First-principles data

## SnW2Se6 (space group #143)
r2SCAN+rVV10 results
atomic volume: 23.4 Å^3/atom

## GeRuO3 (space group Cmc21)
r2SCAN results
atomic volume: 10.1 Å^3/atom